Simulation summary

| formula | space group | theory | remark | ΔE_f [eV/atom] |
|---|---|---|---|---|
| C₈H₇BrO₂Ru | P1̄ | r2SCAN+rVV10 | - | -0.30 |
| SrRuTeO6 | P312 | DFT (PBEsol) | - | -1.60 |
| Mn₅Ir intermetallic | Cmmm | optB86b-vdW | doubtful: it includes the strain energy of another functional's geometry | 0.09 |
| TaNb₂WCo₈ intermetallic | P3m1 | DFT (PBEsol) | - | -0.17 |
| Co₃PtAl₂ intermetallic | Cm | optB88-vdW | doubtful: it includes the strain energy of another functional's geometry | -0.35 |
| CoPtAuAgSn4 | Cm | DFT (PBEsol) | - | -0.23 |
| HfPdCu | I4mm | r2SCAN+D3(BJ)-ATM | - | -0.54 |
| RbKS | Pnma | DFT (r2SCAN) | - | -1.25 |
| Cs2Ag2HfSe4 | C222 | DFT (PBEsol) | - | -0.99 |
| BaPtGe2 | R-3m | TM | doubtful: it includes the strain energy of another functional's geometry | -0.73 |
| C₇Cl₅N | Pc | DFT (LDA) | doubtful: it includes the strain energy of another functional's geometry | 0.10 |
| lead zinc oxide (PbZnO₂) | P4mm | DFT (LDA) | - | -1.22 |